Computed values

With r2SCAN+rVV10, we obtain for Ca3MgTe4 (P-3m1) an enthalpy of formation of -1.66 eV per atom.
Calculations on MgO4W (Pbcn) with r2SCAN yield an enthalpy of formation of -2.61 eV per atom. Experimentally, MgO4W (P2/c) has a formation enthalpy of -345.2 kcal/mol, or -2.495 eV/atom (298 K).
With r2SCAN+rVV10, we obtain for Ru8Sc3Sn2Ta3 (Pm-3m) an enthalpy of formation of -0.63 eV per atom.
With r2SCAN+rVV10, we obtain for Na3Se4V (P212121) an enthalpy of formation of -1.07 eV per atom.
With r2SCAN+rVV10, we obtain for Ag2AlF6Na (P21/c) an enthalpy of formation of -2.68 eV per atom.
With r2SCAN, we obtain for CaLaBiHfO6 (R3) an enthalpy of formation of -3.02 eV per atom.
With r2SCAN+D4, we obtain for GaGe2Si15Te2 (P-3m1) an enthalpy of formation of -0.03 eV per atom.
Calculations on AlCuP4Si2 (Pc) with r2SCAN yield an enthalpy of formation of -0.40 eV per atom.
Calculations on C3O2Zr4 (R-3m) with r2SCAN yield an enthalpy of formation of -1.82 eV per atom.
Calculations on AlIrPt8Zn2 (P4/mmm) with r2SCAN yield an enthalpy of formation of -0.44 eV per atom.
Calculations on Yb4SiTe2 (I-42d) with r2SCAN yield an enthalpy of formation of -1.23 eV per atom.
With r2SCAN+U, we obtain for Mg8Mo16NO31 (Cm) an enthalpy of formation of -2.17 eV per atom.